Calculated properties

r2SCAN gives a F dopant on an O site complexed with a N dopant on an O site in anatase titanium dioxide (charge 0, atom: Ti with 4 O at 1.82 to 2.09 Å, 1 N at 1.91 Å and 1 F at 2.08 Å, 1.9 Å from the defect) a ground-state q_Bader(Ti) of 2.25 e and a change in Ti Bader charge relative to the perfect crystal of -0.08 e.
r²SCAN on r²SCAN+rVV10 geometries gives a surface Ti atom (bonded to 5 N, and to N of the adsorbate; 0.1 Å below the adsorbate-free surface's top heavy atom) beside reacted N2O (split into N2 (on Ti) and O (on Ti)) on clean TiN(100) slab (areal coverage of 0.86 per square nanometer) (remark: other products may be lower) a Bader atomic charge q(Ti) in the electronic ground state of 1.83 e and a Ti Bader charge (core-hole state, incl. hole charge) of 1.47 e.
r2SCAN gives a Ti atom (bonded to 3 N at 2.06 to 2.14 Å, 1 C at 2.08 Å and 2 O at 2.14 to 2.23 Å; bonded to the added C; in the electrode's outer plane that the polarization points towards) at interstitial C (1.4 Å outside the electrode's outer plane that the polarization points towards) in a stack of orthorhombic Hf₀.₅Zr₀.₅O₂ thin film between (111)-oriented TiN electrodes, with 5.6 additional oxygen atoms per square nanometer (remark: one small model of the interface; the oxide has a head-to-head domain wall; includes a wider rearrangement of the stack) a net atomic charge of Ti from Bader analysis of the ground state of 1.77 e.
r²SCAN on r²SCAN+rVV10 geometries gives a surface Ti atom (bonded to 8 Si, and to C of the adsorbate; level with the adsorbate-free surface's top heavy atom) beside reacted octafluorocyclobutane (split into F (on Ti), C4F5 (on Ti) and 2 × F (on Si and Ti)) on clean C54-TiSi₂(001) slab (areal coverage of 0.64 per square nanometer) (remark: the thin slab distorts; the surface is metastable, as it has a lower form; other products may be lower) a Bader atomic charge q(Ti) in the electronic ground state of 1.40 e and a Ti Bader charge (core-hole state, incl. hole charge) of 0.99 e.
r2SCAN predicts that a Ti atom (bonded to 5 N at 1.93 to 2.12 Å; 2.4 Å from the defect's centre; 0.3 Å into the electrode from the electrode's outer plane) at an O vacancy (2.1 Å into the amorphous HfO2 from the electrode's outer plane) in a stack of amorphous HfO2 between TiN(001) electrodes with 5.2 more O per nm² (remark: one small model of the interface; the stack has a lower, rebuilt form) has a net atomic charge of Ti from Bader analysis of the ground state of 1.89 e.
r2SCAN gives vacancy-mediated Ti diffusion in cubic tantalum carbide in Fm-3m (occupying the Ta lattice site, associated with a missing Ta atom) a Bader charge on Ti at the saddle point of 1.66 e, a Ti magnetic moment at the saddle point of 0.0 Bohr magnetons, a V_rel (saddle point) of 4.0 Å^3, a closest Ti-C contact in the saddle-point configuration of 2.09 Å and a closest Ti-Ta contact in the saddle-point configuration of 2.61 Å.
r²SCAN+rVV10 gives Ti adatom on a free-standing 1T-HfS₂ monolayer with a nearest-neighbour S divacancy across the layer, one vacancy in the top and one in the bottom face (adsorbed state, relaxed) an atoms-in-molecules (AIM) charge on Ti of 1.25 e, a site-projected moment of Ti (Hirshfeld scheme) of 0.10 Bohr magnetons, a spin moment of the whole cell (N↑ − N↓) of 0 Bohr magnetons, a nearest-neighbor Ti–S distance of 2.31 Å and a nearest-neighbor Ti–Hf distance of 2.99 Å.
r2SCAN gives Ti on Ru's site in Ru in P63/mmc a partial charge on titanium from Bader analysis of 1.45 e, an atomic magnetic moment of titanium of 0.0 Bohr magnetons, a trace of the relaxation volume tensor of 1.8 Å^3 and a shortest Ti-Ru interatomic distance of 2.66 Å.
r²SCAN+rVV10 predicts that one Ti adatom on free-standing monolayer h-BN with a four-atom hole (one N and its three neighbours) whose 6 rim atoms are replaced by O (adsorbed state, relaxed) has an atoms-in-molecules (AIM) charge on Ti of 1.00 e, a site-projected moment of Ti (Hirshfeld scheme) of 2.08 Bohr magnetons, a spin moment of the whole cell (N↑ − N↓) of 2 Bohr magnetons, a nearest-neighbor Ti–O distance of 2.10 Å and a nearest-neighbor Ti–B distance of 2.20 Å.
r2SCAN predicts that a Ti dopant on a Ta site in hexagonal tantalum disilicide in P6₂22 has a partial charge on titanium from Bader analysis of 1.27 e, an atomic magnetic moment of titanium of 0.0 Bohr magnetons, a trace of the relaxation volume tensor of -1.2 Å^3, a shortest Ti-Si interatomic distance of 2.57 Å and a shortest Ti-Ta interatomic distance of 3.24 Å.
r²SCAN+rVV10 gives Ti adatom on free-standing O-doped 1H-MoS₂ monolayer (one upper-face S replaced by O) (adatom binding site reached from the lower side) an atoms-in-molecules (AIM) charge on Ti of 1.24 e, a site-projected moment of Ti (Hirshfeld scheme) of 2.02 Bohr magnetons, a spin moment of the whole cell (N↑ − N↓) of 4 Bohr magnetons, a nearest-neighbor Ti–S distance of 2.33 Å and a nearest-neighbor Ti–Mo distance of 2.99 Å.
r2SCAN gives Ti_Nb substitutional defect in amorphous NbN (arithmetic mean over sites) (remark: a learned potential made the glass) an atoms-in-molecules (AIM) charge on Ti of 1.63 e, a Bader atomic volume of Ti of 9.1 Å^3, a local moment on the Ti atom of 0.0 Bohr magnetons and a shortest Ti–X distance (X = any atom) of 2.09 Å.